clean (100) surface of TiN, Mo(CO)6 adsorbed on a full inhibitor layer of 1,2,4-triazole (bound by triazole → C2H2N3* + ½ H2; 5.6 per nm²), less one molecule per cell,, supercell area of 1.78 nm² / rev-vdW-DF2//r²SCAN+rVV10 (remark: not checked against measurements) / E_ads of the molecule (negative = bound) -0.66 eV
amorphous SiO2 with 4.1×10¹⁴ OH/cm², (1,3-cyclohexadiene)(methylcyclopentadienyl)iridium adsorbed on a full inhibitor layer of (dimethylamino)trimethylsilane (bound by SiMe3(NMe2) + H* → SiC3H9* + C2H7N; 2.8 per nm²), supercell area of 1.45 nm² / rev-vdW-DF2//r²SCAN+rVV10 (remark: not checked against measurements; one patch of a glass that a learned potential made; the slab has a lower form) / E_ads of the molecule (negative = bound) -0.53 eV
Cu (110), bare, tetrakis(dimethylamido)hafnium adsorbed on a full inhibitor layer of aniline (bound by aniline → C6H6N* + ½ H2; 3.7 per nm²), supercell area of 1.08 nm² / optB88-vdW//r²SCAN+rVV10 (remark: not checked against measurements) / E_ads of the molecule (negative = bound) -1.02 eV
hydroxylated (0001) face of hexagonal La2O3 at an areal OH density of 10.0 nm⁻², tetrakis(dimethylamido)hafnium adsorbed on a full inhibitor layer of aniline (bound by aniline + OH* → C6H6N* + H2O; 3.3 per nm²), supercell area of 1.20 nm² / optB88-vdW//r²SCAN+rVV10 (remark: not checked against measurements; the slab has a lower form; the surface has many forms, and lower ones may exist) / E_ads of the molecule (negative = bound) -1.02 eV